Simulation summary

Compound  Symmetry  Theory  Remark  net spin moment [μ_B/atom]
MgPo  F-43m  r2SCAN+rVV10  -  0.00
Co2Rh3Be4  #139  r2SCAN  -  0.39
Cs2NiAs2  #63  r2SCAN  the magnetic order is undecided  0.00
NaSbO3  C2/c  r2SCAN  -  0.00